{"compound": "trigonal BeNa2H4", "space_group": "P-3m1, #164", "method": "HSE06", "calculated E_gap [eV]": 5.5}
{"compound": "tetragonal CoScC", "space_group": "P42/mmc, #131", "method": "r2SCAN", "max. atomic moment [μB]": 1.24, "magnetisation μ_0M [T]": 0.00, "magnitude of the spin polarization at the Fermi level [%]": 0.0, "min(E_non-FM) − E_FM [meV per magnetic atom]": -46}
{"compound": "tetragonal V2ZrMnO8", "space_group": "I-4, #82", "method": "r2SCAN+U", "donor d-state share of the VB top or acceptor d-state share of the CB bottom (whichever is smaller) [%]": 42}
{"compound": "orthorhombic Mn2NiO6", "space_group": "Pnnm, #58", "system": "element: Li", "method": "r2SCAN+U", "average Li binding energy at interstitial sites [eV/atom]": 3.96, "average lithium insertion voltage [V]": 3.96, "volumetric swelling on lithium uptake [%]": 15.0, "number of Li atoms inserted per formula unit": 2, "energy above competing phases after full Li insertion [meV/atom]": 52}
{"compound": "tetragonal NiW4P", "space_group": "P4/mcc, #124", "method": "r2SCAN", "volumetric mass density [g/cc]": 16.34, "decomposition energy (negative if stable) [meV/atom]": 141, "atomization energy per atom [eV/atom]": 6.71, "electronic DOS g(E_F) [per eV per atom]": 0.47}
{"compound": "Li5CuS3", "space_group": "Imm2", "method": "HSE06", "calculated min. direct gap [eV]": 3.56, "volumetric mass density [g/cc]": 2.41, "decomposition energy (negative if stable) [meV/atom]": 4}
{"compound": "monoclinic PbAgI3", "space_group": "P21/m, #11", "method": "r2SCAN+rVV10", "modulus of elasticity in shear [GPa]": 6, "E [GPa]": 15}
{"compound": "orthorhombic LaBaKI6", "space_group": "Fdd2, #43", "method": "r2SCAN", "formation energy from the elements [eV/atom]": -1.8}